Relaxed structures from a DFT study of these cases:
- Si on N's site with added H near the interface of Si3N4 on the polar faces of GaN
- Si on N's site near the interface of Si3N4 on the polar faces of GaN

They can include metastable forms and reference structures, such as a clean host or a free molecule. Learned potentials proposed many of the starting structures, and made any amorphous part.

A periodic cell (Ga75H22N145Si51, charge +3, net moment 1 μB), relaxed in r2SCAN:
293
Lattice="11.4786 0 0 -0.4415 11.4701 0 -0.2932 -0.2245 23.9293" pbc="T T T"
H 7.194 10.323 0.003
N 10.167 1.235 0.427
N 0.041 6.632 0.527
N 9.182 4.403 0.668
N 6.132 4.986 0.748
N 10.538 9.643 0.735
N 6.991 1.97 0.784
N 3.846 2.721 0.833
N 0.762 3.575 0.824
N 3.075 5.77 0.822
N 2.189 8.863 0.767
N 4.305 11.099 0.779
N 8.3 7.359 0.906
N 5.262 8.083 0.869
N 1.688 0.468 0.989
N 7.411 10.411 0.986
Ga 8.727 2.512 1.241
Ga 1.808 7.026 1.31
Ga 10.129 7.835 1.305
Ga 0.837 10.108 1.334
Ga 9.218 10.98 1.276
Ga 6.544 0.283 1.449
Ga 0.327 1.758 1.379
Ga 5.707 3.188 1.402
Ga 10.942 4.882 1.387
Ga 7.845 5.561 1.432
Ga 4.761 6.266 1.396
Ga 3.472 0.938 1.481
Ga 2.588 4.098 1.451
Ga 6.993 8.623 1.527
Ga 3.93 9.339 1.48
N 0.364 1.735 3.326
N 8.801 2.509 3.26
N 10.971 4.809 3.298
N 7.878 5.543 3.35
N 1.732 7.105 3.291
N 10.12 7.85 3.278
N 0.841 10.148 3.287
N 9.213 10.955 3.254
N 6.539 0.203 3.398
N 3.479 0.953 3.404
N 5.661 3.263 3.36
N 2.578 4.008 3.39
N 4.828 6.32 3.365
N 6.997 8.625 3.432
N 3.914 9.371 3.397
Ga -0.003 6.572 3.902
Ga 8.33 7.332 3.945
Ga 10.537 9.682 3.876
Ga 1.693 0.458 3.995
Ga 10.083 1.24 3.983
Ga 7.017 2.001 3.957
Ga 3.912 2.753 4.025
Ga 0.817 3.515 3.984
Ga 9.214 4.274 3.964
Ga 6.11 5.034 4.008
Ga 3.044 5.812 3.963
Ga 5.233 8.084 4.044
Ga 2.134 8.864 3.995
Ga 7.46 10.428 3.994
Ga 4.359 11.154 4.055
N 0.014 6.516 5.83
N 10.556 9.694 5.832
N 10.099 1.229 5.947
N 7.015 1.987 5.928
N 0.826 3.494 5.937
N 9.223 4.284 5.923
N 3.045 5.797 5.93
N 8.334 7.341 5.89
N 1.7 0.458 5.952
N 3.913 2.743 5.97
N 6.127 5.034 5.951
N 5.227 8.097 5.98
N 2.12 8.878 5.952
N 7.468 10.411 5.955
N 4.351 11.159 5.994
Ga 10.176 7.84 6.224
Ga 6.57 0.209 6.598
Ga 3.462 0.969 6.612
Ga 0.386 1.728 6.616
Ga 8.766 2.503 6.576
Ga 5.684 3.246 6.583
Ga 2.589 4.021 6.589
Ga 10.995 4.773 6.55
Ga 7.89 5.562 6.552
Ga 4.799 6.298 6.59
Ga 1.738 7.074 6.562
Ga 7.005 8.625 6.569
Ga 3.892 9.372 6.601
Ga 0.81 10.159 6.613
Ga 9.228 10.913 6.591
N 8.743 2.538 8.532
N 5.663 3.228 8.539
N 11.012 4.707 8.518
N 7.839 5.552 8.501
N 4.811 6.284 8.547
N 1.81 7.064 8.521
Si 10.055 7.963 8.49
N 6.881 8.663 8.521
N 3.843 9.376 8.543
N 6.549 0.199 8.562
N 3.471 0.98 8.568
N 0.392 1.709 8.597
N 2.586 4.008 8.56
N 0.826 10.208 8.598
N 9.194 10.981 8.571
Ga 9.196 4.33 9.14
Ga 5.151 8.099 9.148
Ga 10.063 1.31 9.203
Ga 6.99 1.98 9.187
Ga 3.912 2.746 9.215
Ga 6.109 4.986 9.167
Ga 3.076 5.77 9.205
Ga 0.174 6.37 9.191
Ga 2.112 8.869 9.232
Ga 7.432 10.402 9.206
Ga 4.323 11.142 9.175
Ga 1.76 0.484 9.29
Ga 0.861 3.461 9.251
Ga 8.037 7.322 9.252
H -0.328 8.295 9.444
Ga 10.601 10.077 9.521
N 10.052 1.253 11.146
N 9.185 4.349 11.064
N 6.127 4.976 11.126
N -0.056 6.598 11.086
N 8.277 7.366 11.132
N 5.219 8.047 11.089
N 4.269 11.087 11.115
N 6.987 1.96 11.159
N 3.895 2.748 11.18
N 3.002 5.787 11.167
N 2.117 8.829 11.193
N 7.43 10.398 11.175
N 1.718 0.428 11.275
N 0.826 3.516 11.254
N 10.545 9.813 11.458
Ga 6.466 0.156 11.715
Ga 8.759 2.573 11.712
Ga 10.942 4.838 11.696
Ga 4.795 6.251 11.72
Ga 10.069 7.905 11.734
Ga 5.664 3.208 11.778
Ga 7.846 5.599 11.774
Ga 1.678 7.047 11.844
Ga 6.954 8.616 11.756
Ga 3.91 9.283 11.765
Ga 3.491 0.955 11.876
Ga 0.344 1.7 11.871
Ga 2.607 4.028 11.907
Ga 9.086 11.044 11.967
Ga 0.946 10.117 12.082
H 0.198 1.515 13.409
H 3.743 1.109 13.453
N 6.117 -0.011 13.55
N 8.922 2.948 13.568
N 10.766 5.189 13.611
N 4.987 6.097 13.623
N 9.985 7.8 13.628
N 6.963 8.285 13.629
N 8.047 5.763 13.682
N 2.987 4.225 13.847
N 1.406 7.09 13.764
N 4.046 8.669 13.76
N 5.589 3.12 13.896
N 9.034 -0.016 13.957
H -0.049 4.521 14.036
N 1.565 9.788 13.983
H 6.572 3.358 14.09
Si 9.124 4.564 14.121
H 4.245 9.607 14.145
Si 8.388 7.415 14.169
Si 5.48 7.612 14.224
Si -0.234 6.823 14.28
Si 4.617 4.636 14.397
H 0.452 2.666 14.465
Si 2.383 8.314 14.511
H 9.337 10.96 14.51
Si 5.634 1.312 14.583
Si 6.965 11.151 14.631
Si 8.835 1.709 14.73
N 0.536 3.412 15.162
N 7.263 1.352 15.301
Si 2.13 3.947 15.324
Si 0.89 10.584 15.267
N 1.523 0.798 15.496
N 10.667 10.638 15.683
N 9.184 4.312 15.784
N 4.655 0.482 15.895
N 10.101 1.831 15.916
N 3.316 2.782 15.889
N 5.686 7.633 15.928
N 8.466 7.858 15.867
N 6.577 10.159 15.936
N -0.395 6.785 16.024
N 4.736 4.826 16.116
Si 10.601 3.455 16.2
N 2.802 8.028 16.193
Si -0.106 0.795 16.287
Si 3.023 1.162 16.258
H 9.022 5.102 16.396
N 1.955 5.281 16.418
Si 7.034 8.575 16.457
Si 9.799 7.581 16.912
Si 4.375 7.931 16.925
N 1.285 10.024 16.903
Si 5.274 10.865 16.93
Si 4.574 3.351 17.014
H 6.443 2.056 17.079
Si 3.455 5.404 17.224
Si 0.487 5.761 17.173
Si -0.368 10.188 17.308
N 4.238 9.586 17.529
N 11.086 4.204 17.628
Si 2.504 9.166 17.617
N 5.705 2.345 17.728
H 6.812 6.034 17.844
N 2.594 1.352 17.909
N 10.3 8.909 17.949
N -0.132 0.313 18.008
N 9.4 6.424 18.098
N 4.074 6.696 18.121
N 6.855 0.111 18.178
N 3.492 3.986 18.192
N 7.082 8.755 18.164
H 1.947 0.65 18.25
N 0.603 6.748 18.599
H 8.735 2.137 18.672
Si 7.927 5.981 18.803
Si 2.672 2.711 18.947
Si 7.374 10.348 18.888
N 9.647 2.198 19.12
Si 10.063 3.879 19.065
Si 5.92 1.254 19.171
N 8.36 4.415 19.34
N 2.114 8.84 19.343
Si 10.358 0.675 19.417
Si 10.566 6.504 19.386
N 8.98 10.664 19.504
Si 6.507 8.114 19.732
Si 10.111 9.287 19.654
Si 4.284 6.273 19.846
Si 1.609 7.259 19.946
N 4.984 -0.085 19.961
N 1.312 3.012 19.984
N 3.83 2.279 20.106
N 10.937 4.968 20.084
N 5.426 4.886 20.158
N 2.568 5.844 20.267
N 7.5 6.848 20.258
N 9.901 7.763 20.328
N 4.898 7.915 20.289
N 6.645 9.744 20.326
N 6.408 2.459 20.375
Si 7.122 4.023 20.436
N 2.143 0.309 20.492
Si 1.134 4.647 20.613
N -0.025 9.877 20.608
Si 1.719 10.052 20.582
Si 3.776 0.721 20.792
Si 4.903 3.352 20.754
Si 4.787 9.721 20.812
N 10.987 0.922 21.132
Si 1.125 1.574 21.051
H -0.387 10.693 21.116
Si 8.697 7.364 21.477
H 0.171 8.219 21.524
N 0.713 7.355 21.562
N 3.137 9.873 21.685
Si 7.27 10.087 21.921
N 8.362 0.283 22.145
N 7.358 4.299 22.169
N 0.789 4.811 22.322
N 8.217 8.742 22.33
N 4.509 3.632 22.406
N 9.552 6.016 22.36
N 5.536 10.137 22.414
H 7.557 0.825 22.483
N 4.067 0.93 22.473
Si 9.796 1.26 22.476
N 10.117 3.029 22.507
H 5.482 6.12 22.547
N 1.653 2.239 22.568
Si -0.157 6.223 22.636
Si 8.964 4.393 22.823
Si 5.781 4.726 22.929
Si 3.437 2.402 23.041
Si 0.368 3.339 23.03
Si 4.061 10.823 22.954
H 10.141 9.384 23.644
H 1.977 8.627 23.675
H 7.946 7.294 23.824
H 5 7.912 23.777

A periodic cell (Ga75H22N145Si51, charge +3, net moment 1 μB), relaxed in r2SCAN:
293
Lattice="11.4786 0 0 -0.4415 11.4701 0 -0.2932 -0.2245 23.9293" pbc="T T T"
H 7.172 10.327 0.001
N 10.157 1.231 0.426
N 0.028 6.628 0.533
N 9.173 4.398 0.67
N 6.117 4.982 0.749
N 10.524 9.638 0.739
N 6.979 1.965 0.783
N 3.834 2.717 0.834
N 0.751 3.571 0.826
N 3.056 5.769 0.834
N 2.171 8.857 0.778
N 4.293 11.094 0.779
N 8.285 7.354 0.907
N 5.244 8.079 0.868
N 1.674 0.463 0.995
N 7.396 10.408 0.982
Ga 8.715 2.506 1.24
Ga 1.788 7.022 1.327
Ga 10.114 7.831 1.31
Ga 0.82 10.104 1.343
Ga 9.204 10.976 1.274
Ga 0.313 1.755 1.383
Ga 5.695 3.182 1.4
Ga 10.932 4.88 1.393
Ga 7.831 5.553 1.429
Ga 4.744 6.262 1.396
Ga 6.53 0.279 1.451
Ga 3.46 0.933 1.481
Ga 2.575 4.092 1.455
Ga 6.975 8.621 1.52
Ga 3.912 9.335 1.482
N 9.197 10.952 3.25
N 0.35 1.732 3.329
N 8.787 2.501 3.259
N 10.957 4.808 3.306
N 7.859 5.53 3.347
N 1.702 7.098 3.311
N 10.096 7.846 3.286
N 0.82 10.143 3.295
N 6.522 0.197 3.399
N 3.463 0.947 3.404
N 5.644 3.253 3.358
N 2.562 4.002 3.395
N 4.806 6.315 3.367
N 6.974 8.623 3.426
N 3.892 9.366 3.4
Ga -0.034 6.572 3.928
Ga 8.3 7.322 3.927
Ga 10.515 9.682 3.887
Ga 1.677 0.453 4
Ga 10.07 1.234 3.985
Ga 7.003 1.995 3.958
Ga 3.896 2.745 4.027
Ga 0.802 3.511 3.991
Ga 9.201 4.263 3.963
Ga 6.087 5.024 4.002
Ga 3.022 5.807 3.969
Ga 5.211 8.08 4.042
Ga 2.112 8.861 4.007
Ga 7.446 10.425 3.991
Ga 4.343 11.147 4.059
N 10.521 9.682 5.836
N 10.092 1.222 5.948
N 7.004 1.978 5.928
N 0.811 3.495 5.944
N 9.211 4.269 5.921
N 6.096 5.019 5.943
N 3.015 5.797 5.938
N -0.047 6.53 5.868
N 8.276 7.319 5.875
N 1.685 0.453 5.955
N 3.895 2.736 5.971
N 5.203 8.092 5.978
N 2.097 8.873 5.964
N 7.457 10.407 5.951
N 4.337 11.151 5.998
Ga 10.073 7.84 6.221
Ga 7.863 5.526 6.534
Ga 6.56 0.199 6.599
Ga 3.449 0.962 6.62
Ga 0.377 1.724 6.623
Ga 8.757 2.488 6.58
Ga 5.668 3.231 6.583
Ga 2.575 4.015 6.596
Ga 10.977 4.768 6.564
Ga 4.779 6.292 6.587
Ga 1.704 7.07 6.572
Ga 6.977 8.627 6.554
Ga 3.871 9.366 6.608
Ga 0.79 10.161 6.63
Ga 9.217 10.911 6.605
H -0.317 8.262 7.619
N 8.752 2.51 8.534
N 5.661 3.205 8.537
N 11.014 4.705 8.531
N 7.816 5.478 8.476
N 4.807 6.277 8.544
N 1.781 7.065 8.538
N 6.917 8.643 8.506
N 3.857 9.36 8.55
N 6.561 0.178 8.563
N 3.485 0.98 8.574
N 0.401 1.707 8.603
N 2.587 4.007 8.567
N 0.873 10.233 8.616
N 9.223 10.959 8.579
Si 10.148 7.986 8.672
Ga 9.2 4.298 9.137
Ga 8.048 7.239 9.136
Ga 5.171 8.09 9.146
Ga 10.078 1.278 9.209
Ga 6.997 1.963 9.187
Ga 3.916 2.74 9.222
Ga 6.094 4.959 9.165
Ga 3.073 5.769 9.213
Ga 2.113 8.873 9.25
Ga 7.464 10.393 9.203
Ga 4.332 11.133 9.177
Ga 1.776 0.49 9.307
Ga 0.865 3.451 9.26
Ga 0.189 6.333 9.273
Ga 10.655 10 9.543
N 8.333 7.369 11.036
N 9.205 4.342 11.059
N 6.149 4.976 11.12
N -0.022 6.591 11.137
N 5.244 8.041 11.083
N 4.289 11.085 11.117
N 10.069 1.254 11.152
N 7 1.954 11.159
N 3.913 2.753 11.187
N 3.02 5.786 11.172
N 2.14 8.832 11.209
N 7.457 10.392 11.171
N 1.747 0.44 11.296
N 0.84 3.514 11.261
N 10.585 9.833 11.506
Ga 6.49 0.145 11.714
Ga 8.772 2.567 11.712
Ga 10.954 4.825 11.717
Ga 7.879 5.612 11.742
Ga 4.817 6.247 11.718
Ga 10.104 7.928 11.726
Ga 6.996 8.597 11.719
Ga 5.686 3.21 11.784
Ga 3.937 9.28 11.767
Ga 3.521 0.959 11.88
Ga 0.358 1.697 11.882
Ga 2.62 4.028 11.914
Ga 1.713 7.053 11.868
Ga 9.113 11.043 11.973
Ga 0.974 10.127 12.104
H 0.201 1.524 13.418
N 6.127 -0.026 13.546
H 3.815 1.127 13.463
N 8.93 2.947 13.567
N 10.778 5.184 13.623
N 5 6.092 13.62
N 9.998 7.796 13.621
N 6.983 8.272 13.6
N 8.065 5.767 13.655
N 1.423 7.092 13.78
N 4.065 8.666 13.76
N 5.599 3.123 13.893
N 2.993 4.224 13.851
N 9.041 -0.013 13.961
N 1.592 9.792 13.997
H 6.579 3.357 14.099
H -0.04 4.517 14.054
Si 9.13 4.563 14.116
H 4.268 9.604 14.142
Si 8.403 7.414 14.16
Si 5.499 7.609 14.214
Si -0.223 6.823 14.282
Si 4.624 4.635 14.396
H 0.456 2.664 14.47
Si 2.402 8.316 14.519
H 9.344 10.962 14.512
Si 5.624 1.302 14.566
Si 6.973 11.152 14.632
Si 8.836 1.709 14.73
N 0.541 3.408 15.17
N 7.26 1.353 15.293
Si 2.135 3.944 15.327
Si 0.902 10.582 15.275
N 1.529 0.797 15.499
N 10.677 10.634 15.686
N 9.184 4.314 15.781
N 4.658 0.475 15.894
N 10.102 1.83 15.919
N 3.322 2.779 15.893
N 5.698 7.633 15.92
N 8.474 7.856 15.861
N 6.587 10.157 15.935
N -0.388 6.784 16.026
N 4.742 4.824 16.116
Si 10.6 3.454 16.201
N 2.814 8.025 16.199
Si -0.103 0.793 16.287
Si 3.029 1.158 16.261
H 9.024 5.103 16.394
N 1.959 5.278 16.423
Si 7.044 8.574 16.456
Si 9.804 7.579 16.911
Si 4.389 7.928 16.924
N 1.294 10.022 16.911
Si 5.28 10.862 16.928
Si 4.58 3.348 17.015
H 6.442 2.047 17.074
Si 3.461 5.403 17.224
Si 0.49 5.758 17.175
Si -0.361 10.186 17.312
N 4.25 9.582 17.533
N 11.084 4.204 17.629
Si 2.515 9.162 17.621
N 5.708 2.34 17.727
H 6.814 6.031 17.843
N 2.598 1.35 17.911
N 10.304 8.907 17.95
N -0.129 0.311 18.01
N 9.401 6.424 18.097
N 4.085 6.693 18.121
N 6.859 0.109 18.178
N 3.498 3.984 18.193
N 7.087 8.751 18.164
H 1.949 0.649 18.251
N 0.604 6.745 18.602
H 8.737 2.134 18.668
Si 7.928 5.979 18.802
Si 2.673 2.71 18.947
Si 7.376 10.345 18.888
N 9.646 2.195 19.12
Si 10.062 3.876 19.066
Si 5.922 1.252 19.17
N 8.359 4.413 19.341
N 2.119 8.836 19.345
Si 10.358 0.673 19.416
Si 10.566 6.502 19.387
N 8.982 10.661 19.504
Si 6.507 8.111 19.731
Si 10.111 9.284 19.654
Si 4.286 6.271 19.847
Si 1.61 7.256 19.95
N 4.984 -0.086 19.961
N 1.313 3.011 19.984
N 3.829 2.277 20.108
N 10.936 4.965 20.086
N 5.426 4.883 20.161
N 2.57 5.842 20.268
N 7.499 6.845 20.257
N 9.901 7.76 20.329
N 4.899 7.913 20.291
N 6.645 9.741 20.326
N 6.407 2.457 20.377
Si 7.119 4.023 20.437
N 2.143 0.307 20.493
Si 1.132 4.644 20.615
N -0.024 9.873 20.607
Si 1.72 10.05 20.582
Si 3.775 0.719 20.792
Si 4.902 3.348 20.756
Si 4.787 9.719 20.812
N 10.985 0.919 21.132
Si 1.123 1.572 21.051
H -0.386 10.69 21.116
Si 8.695 7.361 21.477
H 0.17 8.216 21.527
N 0.712 7.352 21.566
N 3.136 9.87 21.685
Si 7.268 10.083 21.921
N 8.359 0.28 22.142
N 7.352 4.298 22.172
N 0.786 4.808 22.325
N 8.215 8.738 22.331
N 4.502 3.628 22.407
N 9.548 6.012 22.361
N 5.534 10.136 22.414
H 7.553 0.822 22.477
N 4.063 0.927 22.474
Si 9.791 1.258 22.475
N 10.111 3.026 22.507
H 5.474 6.118 22.549
N 1.647 2.235 22.57
Si -0.161 6.219 22.639
Si 8.959 4.39 22.825
Si 5.773 4.723 22.929
Si 3.429 2.398 23.042
Si 0.362 3.336 23.032
Si 4.057 10.819 22.954
H 10.129 9.375 23.648
H 1.954 8.615 23.686
H 7.935 7.288 23.825
H 4.978 7.906 23.776

A periodic cell (Ga75H22N145Si51, charge +3, net moment 1 μB), relaxed in r2SCAN:
293
Lattice="11.4786 0 0 -0.4415 11.4701 0 -0.2932 -0.2245 23.9293" pbc="T T T"
N 10.163 1.24 0.425
N 0.034 6.638 0.528
N 9.181 4.407 0.667
N 6.123 4.991 0.742
N 10.528 9.649 0.726
N 6.986 1.978 0.779
N 3.84 2.727 0.829
N 0.754 3.582 0.825
N 3.061 5.78 0.837
N 5.252 8.088 0.85
N 2.177 8.868 0.77
N 4.3 11.107 0.773
N 8.291 7.363 0.898
N 1.68 0.476 0.983
N 7.405 10.422 0.976
Ga 8.722 2.517 1.24
Ga 1.791 7.034 1.324
Ga 10.12 7.843 1.302
Ga 0.824 10.117 1.326
Ga 9.213 10.986 1.275
Ga 6.539 0.292 1.447
Ga 0.319 1.765 1.382
Ga 5.7 3.194 1.398
Ga 2.579 4.099 1.449
Ga 10.938 4.893 1.395
Ga 7.837 5.563 1.422
Ga 4.754 6.274 1.386
Ga 3.464 0.943 1.477
Ga 6.982 8.633 1.506
Ga 3.924 9.346 1.467
N 9.208 10.961 3.249
N 0.356 1.746 3.327
N 8.796 2.513 3.257
N 10.964 4.828 3.31
N 7.866 5.538 3.336
N 1.707 7.112 3.31
N 10.103 7.859 3.271
N 0.825 10.161 3.277
N 6.534 0.211 3.393
N 3.47 0.959 3.399
N 5.649 3.266 3.356
N 2.566 4.01 3.388
N 4.819 6.329 3.355
N 6.981 8.638 3.41
N 3.91 9.382 3.382
Ga 3.036 5.814 3.943
Ga -0.037 6.596 3.935
Ga 8.308 7.334 3.915
Ga 10.525 9.685 3.887
Ga 1.683 0.466 3.995
Ga 10.078 1.243 3.984
Ga 7.011 2.008 3.953
Ga 3.901 2.756 4.024
Ga 0.805 3.526 3.991
Ga 9.206 4.277 3.962
Ga 6.097 5.037 3.998
Ga 5.224 8.093 4.032
Ga 2.128 8.889 3.972
Ga 7.456 10.434 3.986
Ga 4.354 11.163 4.048
N 8.271 7.324 5.836
N 10.542 9.693 5.833
N 10.098 1.234 5.945
N 7.009 1.993 5.922
N 0.812 3.509 5.945
N 9.217 4.285 5.922
N 6.104 5.031 5.943
N 3.036 5.798 5.911
N -0.032 6.558 5.885
N 2.127 8.913 5.921
N 7.469 10.415 5.947
N 1.693 0.465 5.95
N 3.898 2.75 5.97
N 5.212 8.104 5.971
N 4.351 11.174 5.987
Ga 10.056 7.865 6.294
Ga 7.871 5.552 6.525
Ga 1.75 7.105 6.465
Ga 6.996 8.627 6.541
Ga 6.574 0.211 6.59
Ga 3.455 0.974 6.614
Ga 0.382 1.733 6.623
Ga 8.762 2.498 6.571
Ga 5.673 3.244 6.578
Ga 2.575 4.028 6.589
Ga 10.983 4.786 6.57
Ga 4.786 6.305 6.581
Ga 3.894 9.39 6.59
Ga 0.799 10.163 6.613
Ga 9.232 10.919 6.609
N 1.907 7.19 8.44
N 8.73 2.495 8.527
N 5.659 3.223 8.536
N 10.981 4.596 8.537
N 7.821 5.508 8.48
N 4.774 6.292 8.544
H 0.887 7.303 8.549
Si 10.186 7.994 8.548
N 6.936 8.648 8.5
N 3.91 9.405 8.535
N 6.57 0.191 8.555
N 3.481 0.991 8.571
N 0.406 1.696 8.602
N 2.571 4.022 8.564
N 0.876 10.22 8.598
N 9.22 10.997 8.577
Ga 9.143 4.249 9.14
Ga 5.184 8.1 9.139
Ga 10.078 1.285 9.209
Ga 6.986 1.967 9.186
Ga 3.909 2.757 9.215
Ga 6.08 4.985 9.158
Ga 3.026 5.777 9.216
Ga 8.062 7.266 9.17
Ga 7.476 10.406 9.192
Ga 4.353 11.168 9.173
Ga 1.767 0.485 9.296
Ga 0.864 3.434 9.273
Ga 2.189 8.969 9.258
Ga -0.312 6.215 9.424
Ga 10.621 9.967 9.495
N 9.211 4.34 11.071
N 6.151 4.983 11.116
N 8.338 7.368 11.061
N 5.249 8.047 11.079
N 4.292 11.09 11.114
N 10.07 1.257 11.156
N 6.998 1.958 11.16
N 3.912 2.757 11.182
N 3.016 5.788 11.165
N -0.033 6.54 11.225
N 2.15 8.829 11.202
N 7.458 10.396 11.166
N 1.751 0.429 11.289
N 0.847 3.492 11.28
N 10.587 9.822 11.481
Ga 6.493 0.148 11.713
Ga 8.77 2.561 11.723
Ga 4.815 6.252 11.711
Ga 10.111 7.93 11.745
Ga 6.995 8.609 11.724
Ga 5.684 3.214 11.779
Ga 10.966 4.767 11.801
Ga 7.88 5.603 11.756
Ga 3.945 9.286 11.774
Ga 3.52 0.961 11.874
Ga 0.363 1.675 11.888
Ga 2.622 4.026 11.919
Ga 1.71 7.044 11.86
Ga 9.119 11.038 11.959
Ga 0.97 10.121 12.091
H 0.203 1.499 13.425
N 6.126 -0.029 13.544
H 3.814 1.13 13.458
N 8.927 2.949 13.579
N 4.997 6.093 13.614
N 9.998 7.8 13.637
N 6.984 8.272 13.602
N 10.768 5.173 13.676
N 8.062 5.766 13.668
N 1.421 7.094 13.777
N 4.066 8.667 13.76
N 5.596 3.123 13.89
N 2.988 4.225 13.852
N 9.041 -0.016 13.959
N 1.591 9.792 13.99
H 6.576 3.357 14.098
H -0.057 4.512 14.131
Si 9.116 4.56 14.146
H 4.269 9.603 14.147
Si 8.403 7.415 14.169
Si 5.498 7.607 14.213
Si -0.222 6.825 14.292
Si 4.619 4.636 14.392
H 0.455 2.654 14.484
Si 2.401 8.315 14.517
H 9.343 10.959 14.509
Si 5.622 1.3 14.564
Si 6.973 11.149 14.63
Si 8.835 1.702 14.734
N 0.541 3.395 15.186
N 7.257 1.349 15.291
Si 2.135 3.941 15.329
Si 0.903 10.581 15.271
N 1.532 0.794 15.499
N 10.68 10.632 15.685
N 9.168 4.3 15.809
N 4.658 0.474 15.893
N 10.1 1.822 15.924
N 3.324 2.778 15.896
N 5.7 7.631 15.919
N 8.474 7.855 15.867
N 6.587 10.156 15.934
N -0.386 6.787 16.034
N 4.74 4.827 16.111
Si 10.595 3.445 16.217
N 2.816 8.025 16.196
Si -0.099 0.791 16.286
Si 3.031 1.157 16.262
H 9.019 5.092 16.422
N 1.958 5.278 16.423
Si 7.043 8.574 16.458
Si 9.805 7.582 16.916
Si 4.39 7.929 16.922
N 1.297 10.021 16.907
Si 5.282 10.863 16.927
Si 4.583 3.352 17.013
H 6.445 2.049 17.07
Si 3.461 5.406 17.221
Si 0.492 5.759 17.18
Si -0.356 10.186 17.311
N 4.252 9.583 17.53
N 11.087 4.205 17.635
Si 2.518 9.163 17.62
N 5.711 2.342 17.724
H 6.819 6.033 17.845
N 2.598 1.351 17.911
N -0.124 0.311 18.01
N 10.306 8.909 17.952
N 9.404 6.426 18.102
N 4.086 6.695 18.119
N 6.862 0.111 18.175
H 1.942 0.655 18.249
N 3.5 3.987 18.191
N 7.088 8.754 18.164
N 0.608 6.747 18.605
H 8.74 2.138 18.671
Si 7.932 5.982 18.805
Si 2.675 2.713 18.946
Si 7.379 10.348 18.886
N 9.651 2.198 19.119
Si 10.066 3.88 19.072
Si 5.925 1.255 19.167
N 8.364 4.416 19.343
N 2.122 8.84 19.344
Si 10.363 0.675 19.417
Si 10.571 6.505 19.39
N 8.985 10.664 19.503
Si 6.51 8.115 19.733
Si 10.115 9.289 19.656
Si 4.29 6.274 19.846
N 4.987 -0.083 19.956
N 1.316 3.016 19.983
Si 1.615 7.26 19.951
N 3.834 2.281 20.102
N 10.94 4.97 20.09
N 5.431 4.886 20.156
N 2.575 5.846 20.268
N 7.503 6.849 20.259
N 9.905 7.765 20.331
N 4.902 7.917 20.29
N 6.647 9.746 20.324
N 6.41 2.46 20.373
Si 7.124 4.024 20.437
N 2.145 0.312 20.491
Si 1.138 4.649 20.616
N -0.02 9.878 20.608
Si 1.724 10.055 20.58
Si 3.778 0.724 20.788
Si 4.905 3.353 20.752
Si 4.79 9.725 20.81
N 10.989 0.923 21.131
Si 1.127 1.577 21.051
H -0.382 10.694 21.117
Si 8.699 7.366 21.478
H 0.176 8.222 21.526
N 0.717 7.357 21.565
N 3.14 9.877 21.683
Si 7.272 10.091 21.918
N 8.363 0.287 22.14
N 7.357 4.301 22.169
N 0.792 4.814 22.325
N 8.219 8.746 22.327
N 4.506 3.636 22.401
N 9.553 6.018 22.359
N 5.538 10.144 22.41
H 7.557 0.829 22.475
N 4.068 0.936 22.468
Si 9.796 1.264 22.475
N 10.116 3.033 22.503
H 5.481 6.123 22.539
N 1.651 2.242 22.569
Si -0.156 6.225 22.638
Si 8.964 4.396 22.823
Si 5.778 4.729 22.924
Si 4.063 10.83 22.95
Si 3.434 2.406 23.038
Si 0.365 3.343 23.031
H 10.126 9.388 23.636
H 1.961 8.619 23.678
H 7.94 7.294 23.816
H 4.987 7.914 23.759
H 6.893 10.126 23.923
